First-principles data

Task: estimate the r²SCAN+rVV10 result for the (01-15) facet of Sn3InSb (R3m).
Answer: surface formation energy 0.72 J/m^2

Q: What does DFT-r2SCAN give for BeSiF6 (R-3)?
A: The crystallographic density Dx is 3.43 g/cm^3 and the E_coh per atom is 5.04 eV atom⁻¹.

Task: estimate the DFT-r2SCAN result for MnB (I41/amd).
Answer: G 199 GPa and Young's modulus 472 GPa

Q: What does DFT-r2SCAN give for MoTi2N4 (C2/m)?
A: The total magnetic moment per atom is 0.00 μB per atom.

Task: estimate the r²SCAN+rVV10 result for Pb3AgSe3Br (Pm-3m).
Answer: bulk elastic modulus 51 GPa

Q: What does DFT-r2SCAN give for Zr3PtB3 (Cmcm)?
A: The cell volume per atom is 13.5 Å³ per atom.

Q: What does r²SCAN+U give for Mo3FeO6 (Pc)?
A: The G is 59 GPa and the Young's modulus is 160 GPa.

Q: What does HSE06+D3 give for Au2O3Se3S (P1)?
A: The cell volume per atom is 18.9 Å³ per atom.

Q: What does DFT-r2SCAN give for ZnRhW2 (P4/nmm)?
A: The crystallographic density Dx is 15.03 g/cm^3, the energy above the convex hull of competing phases is 165 meV atom⁻¹, the E_coh per atom is 5.79 eV atom⁻¹ and the D(EF) is 0.74 per eV per atom.

Task: estimate the DFT-r2SCAN result for the (10-13) facet of InTiCo2 (P63/mmc).
Answer: E_vac − EF 4.20 eV

Task: estimate the r²SCAN+rVV10 result for VSbP (Pmma).
Answer: ΔHf -0.44 eV atom⁻¹

Q: What does r²SCAN+rVV10 give for Bi2LiAsTe2 (P-3m1)?
A: The crystallographic density Dx is 7.42 g/cm^3, the energy above the convex hull of competing phases is 35 meV atom⁻¹ and the E_coh per atom is 2.85 eV atom⁻¹.

Q: What does r²SCAN+rVV10 give for ZnAuTi2Sb3 (P21/m)?
A: The highest magnetic moment on any atom is 0.49 μ_B, the net magnetization is 0.00 T and the Fermi-level spin polarization magnitude is 0.00 %.

Task: estimate the r²SCAN with spin-orbit coupling, self-consistent result for IrCo19Y4 (P-6m2).
Answer: K (self-consistent r2SCAN+SOC) 6.84 MJ/m³ and self-consistent r2SCAN magnetic anisotropy energy per magnetic atom 0.757 meV

Q: What does DFT-r2SCAN give for Mn2CaGeN4 (P1)?
A: The calculated electronic band gap is 0.00 eV.

Task: estimate the DFT-r2SCAN result for TaF (Pm-3m).
Answer: highest magnetic moment on any atom 0.40 μ_B, net magnetization 0.00 T, Fermi-level spin polarization magnitude 0.00 % and energy gain of the FM state over the most stable alternative spin configuration -19 meV per magnetic atom